crystal & space group & theory & result \\
\hline
sternbergite (AgFe2S3) & Cmce & r²SCAN & √⟨u²⟩ per Cartesian component for Ag at 0 K 0.054 Å; √⟨u²⟩ per Cartesian component for Fe at 0 K 0.048 Å; √⟨u²⟩ per Cartesian component for S at 0 K 0.055 Å \\
TiGeTe$_6$ & C2/m, No. 12 & r2SCAN+rVV10 & √⟨u²⟩ per Cartesian component for Ti at 0 K 0.044 Å; √⟨u²⟩ per Cartesian component for Ge at 0 K 0.045 Å; √⟨u²⟩ per Cartesian component for Te at 0 K 0.042 Å \\
KNaNdNbO$_5$ & P4/nmm, No. 129 & r²SCAN & √⟨u²⟩ per Cartesian component for K at 0 K 0.070 Å; √⟨u²⟩ per Cartesian component for Na at 0 K 0.058 Å; √⟨u²⟩ per Cartesian component for Nd at 0 K 0.033 Å; √⟨u²⟩ per Cartesian component for Nb at 0 K 0.033 Å; √⟨u²⟩ per Cartesian component for O at 0 K 0.060 Å \\
silver copper sulfide & Pnma, No. 62 & r²SCAN & √⟨u²⟩ per Cartesian component for Ag at 0 K 0.057 Å; √⟨u²⟩ per Cartesian component for Cu at 0 K 0.056 Å; √⟨u²⟩ per Cartesian component for S at 0 K 0.054 Å \\
molybdenum trifluoride & R-3c, No. 167 & r2SCAN+U & √⟨u²⟩ per Cartesian component for Mo at 0 K 0.036 Å; √⟨u²⟩ per Cartesian component for F at 0 K 0.066 Å \\
PdAlCr$_4$S$_8$ & I-4m2, No. 119 & r²SCAN & √⟨u²⟩ per Cartesian component for Pd at 0 K 0.041 Å; √⟨u²⟩ per Cartesian component for Al at 0 K 0.050 Å; √⟨u²⟩ per Cartesian component for Cr at 0 K 0.042 Å; √⟨u²⟩ per Cartesian component for S at 0 K 0.048 Å \\
RbCuO & I4/mmm, No. 139 & r²SCAN & √⟨u²⟩ per Cartesian component for Rb at 0 K 0.052 Å; √⟨u²⟩ per Cartesian component for Cu at 0 K 0.050 Å; √⟨u²⟩ per Cartesian component for O at 0 K 0.065 Å \\
chalcopyrite CuBSe2 & I-42d & r²SCAN & √⟨u²⟩ per Cartesian component for Cu at 0 K 0.048 Å; √⟨u²⟩ per Cartesian component for B at 0 K 0.059 Å; √⟨u²⟩ per Cartesian component for Se at 0 K 0.037 Å \\
Rb$_3$FeS$_3$ & P2$_1$/c, No. 14 & r2SCAN+rVV10 & √⟨u²⟩ per Cartesian component for Rb at 0 K 0.057 Å; √⟨u²⟩ per Cartesian component for Fe at 0 K 0.048 Å; √⟨u²⟩ per Cartesian component for S at 0 K 0.062 Å \\
zinc thioaluminate & I-4, No. 82 & r²SCAN & √⟨u²⟩ per Cartesian component for Zn at 0 K 0.048 Å; √⟨u²⟩ per Cartesian component for Al at 0 K 0.052 Å; √⟨u²⟩ per Cartesian component for S at 0 K 0.052 Å \\
PbFeP$_2$O$_7$ & P2$_1$/c, No. 14 & r2SCAN+U & √⟨u²⟩ per Cartesian component for Pb at 0 K 0.037 Å; √⟨u²⟩ per Cartesian component for Fe at 0 K 0.044 Å; √⟨u²⟩ per Cartesian component for P at 0 K 0.041 Å; √⟨u²⟩ per Cartesian component for O at 0 K 0.061 Å \\
SrSn(PO$_4$)$_2$ & C2/c, No. 15 & r²SCAN & √⟨u²⟩ per Cartesian component for Sr at 0 K 0.043 Å; √⟨u²⟩ per Cartesian component for Sn at 0 K 0.032 Å; √⟨u²⟩ per Cartesian component for P at 0 K 0.040 Å; √⟨u²⟩ per Cartesian component for O at 0 K 0.058 Å \\
Fe3VSe4 & P-4 & r²SCAN & √⟨u²⟩ per Cartesian component for Fe at 0 K 0.050 Å; √⟨u²⟩ per Cartesian component for V at 0 K 0.042 Å; √⟨u²⟩ per Cartesian component for Se at 0 K 0.045 Å \\
Cs$_2$UO$_2$Se$_2$ & C2/m, No. 12 & r2SCAN+rVV10 & √⟨u²⟩ per Cartesian component for Cs at 0 K 0.047 Å; √⟨u²⟩ per Cartesian component for U at 0 K 0.032 Å; √⟨u²⟩ per Cartesian component for O at 0 K 0.066 Å; √⟨u²⟩ per Cartesian component for Se at 0 K 0.048 Å \\
La$_2$MgVO$_6$ & P2$_1$/c, No. 14 & r2SCAN+U & √⟨u²⟩ per Cartesian component for La at 0 K 0.034 Å; √⟨u²⟩ per Cartesian component for Mg at 0 K 0.046 Å; √⟨u²⟩ per Cartesian component for V at 0 K 0.036 Å; √⟨u²⟩ per Cartesian component for O at 0 K 0.058 Å \\
yttrium oxyfluoride & P2$_1$/c, No. 14 & r²SCAN & √⟨u²⟩ per Cartesian component for Y at 0 K 0.034 Å; √⟨u²⟩ per Cartesian component for O at 0 K 0.053 Å; √⟨u²⟩ per Cartesian component for F at 0 K 0.066 Å \\
LaAl4 & I4/mmm & r²SCAN & √⟨u²⟩ per Cartesian component for La at 0 K 0.039 Å; √⟨u²⟩ per Cartesian component for Al at 0 K 0.057 Å \\
SrGaO(BO$_3$) & Pccn, No. 56 & r²SCAN & √⟨u²⟩ per Cartesian component for Sr at 0 K 0.041 Å; √⟨u²⟩ per Cartesian component for Ga at 0 K 0.039 Å; √⟨u²⟩ per Cartesian component for B at 0 K 0.056 Å; √⟨u²⟩ per Cartesian component for O at 0 K 0.062 Å \\
lithium thiocyanate & Pnma, No. 62 & r2SCAN+rVV10 & √⟨u²⟩ per Cartesian component for Li at 0 K 0.102 Å; √⟨u²⟩ per Cartesian component for C at 0 K 0.066 Å; √⟨u²⟩ per Cartesian component for N at 0 K 0.076 Å; √⟨u²⟩ per Cartesian component for S at 0 K 0.062 Å \\
Zr$_2$O(AsO$_4$)$_2$ & Cmce, No. 64 & r²SCAN & √⟨u²⟩ per Cartesian component for Zr at 0 K 0.033 Å; √⟨u²⟩ per Cartesian component for As at 0 K 0.033 Å; √⟨u²⟩ per Cartesian component for O at 0 K 0.063 Å \\
Ba$_2$SiTe$_2$Se$_2$ & P2$_1$/m, No. 11 & r2SCAN+rVV10 & √⟨u²⟩ per Cartesian component for Ba at 0 K 0.043 Å; √⟨u²⟩ per Cartesian component for Si at 0 K 0.050 Å; √⟨u²⟩ per Cartesian component for Te at 0 K 0.045 Å; √⟨u²⟩ per Cartesian component for Se at 0 K 0.046 Å \\
chromium(III) oxychloride & Pmmn, No. 59 & r2SCAN+U+rVV10 & √⟨u²⟩ per Cartesian component for Cr at 0 K 0.038 Å; √⟨u²⟩ per Cartesian component for O at 0 K 0.051 Å; √⟨u²⟩ per Cartesian component for Cl at 0 K 0.055 Å \\
BaB4O7 & Pmn21 & r²SCAN & √⟨u²⟩ per Cartesian component for Ba at 0 K 0.034 Å; √⟨u²⟩ per Cartesian component for B at 0 K 0.049 Å; √⟨u²⟩ per Cartesian component for O at 0 K 0.049 Å \\
LiYb$_2$Cl$_5$ & C2/c, No. 15 & r²SCAN & √⟨u²⟩ per Cartesian component for Li at 0 K 0.105 Å; √⟨u²⟩ per Cartesian component for Yb at 0 K 0.041 Å; √⟨u²⟩ per Cartesian component for Cl at 0 K 0.059 Å \\
BaZr4(PO4)6 & R-3 & r²SCAN & √⟨u²⟩ per Cartesian component for Ba at 0 K 0.051 Å; √⟨u²⟩ per Cartesian component for Zr at 0 K 0.034 Å; √⟨u²⟩ per Cartesian component for P at 0 K 0.040 Å; √⟨u²⟩ per Cartesian component for O at 0 K 0.063 Å \\
zirconium triselenide & P2$_1$/m, No. 11 & r2SCAN+rVV10 & √⟨u²⟩ per Cartesian component for Zr at 0 K 0.037 Å; √⟨u²⟩ per Cartesian component for Se at 0 K 0.044 Å \\
CoBO$_3$ & R-3c, No. 167 & r2SCAN+U & √⟨u²⟩ per Cartesian component for Co at 0 K 0.031 Å; √⟨u²⟩ per Cartesian component for B at 0 K 0.048 Å; √⟨u²⟩ per Cartesian component for O at 0 K 0.047 Å \\
gamma-copper pyrovanadate & - & r²SCAN & √⟨u²⟩ per Cartesian component for Cu at 0 K 0.044 Å; √⟨u²⟩ per Cartesian component for V at 0 K 0.039 Å; √⟨u²⟩ per Cartesian component for O at 0 K 0.062 Å \\
CsNdHgSe$_3$ & Cmcm, No. 63 & r2SCAN+rVV10 & √⟨u²⟩ per Cartesian component for Cs at 0 K 0.051 Å; √⟨u²⟩ per Cartesian component for Nd at 0 K 0.039 Å; √⟨u²⟩ per Cartesian component for Hg at 0 K 0.042 Å; √⟨u²⟩ per Cartesian component for Se at 0 K 0.045 Å \\
rutile manganese(II) fluoride & P4$_2$/mnm, No. 136 & r2SCAN+U & √⟨u²⟩ per Cartesian component for Mn at 0 K 0.046 Å; √⟨u²⟩ per Cartesian component for F at 0 K 0.068 Å \\
KAgP$_2$O$_6$ & P2$_1$/c, No. 14 & r²SCAN & √⟨u²⟩ per Cartesian component for K at 0 K 0.065 Å; √⟨u²⟩ per Cartesian component for Ag at 0 K 0.050 Å; √⟨u²⟩ per Cartesian component for P at 0 K 0.047 Å; √⟨u²⟩ per Cartesian component for O at 0 K 0.066 Å \\
Ca$_2$MgMoO$_6$ & P2$_1$/c, No. 14 & r²SCAN & √⟨u²⟩ per Cartesian component for Ca at 0 K 0.049 Å; √⟨u²⟩ per Cartesian component for Mg at 0 K 0.048 Å; √⟨u²⟩ per Cartesian component for Mo at 0 K 0.031 Å; √⟨u²⟩ per Cartesian component for O at 0 K 0.056 Å \\